Calculated properties

C6H12BNO6 (C2221) was studied in r2SCAN+rVV10 shifted to the HSE06 gap, where its direct optical absorption onset E_onset at 1 μm⁻¹ equals 6.68 eV, its theoretical absorption onset relative to the band gap equals 0.04 eV, its direct optical absorption onset E_onset at 10 μm⁻¹ equals 7.29 eV, its direct absorption coefficient at 589 nm equals 0.00 per μm and its ideal solar conversion efficiency of a 0.5 micron thick PV cell without phonon-assisted absorption equals 0.0 %. Engel's salt (KMgH9C2O10) was studied in DFT-r2SCAN, where its Mg quadrupolar coupling magnitude equals 1.57 MHz, its highest zero-field quadrupole resonance frequency of the Mg nuclei equals 0.464 MHz, its electric field gradient (EFG) V_zz at carbon nuclei equals 2.92 ×10²¹ V/m² and its C-site field-gradient asymmetry parameter equals 0.37.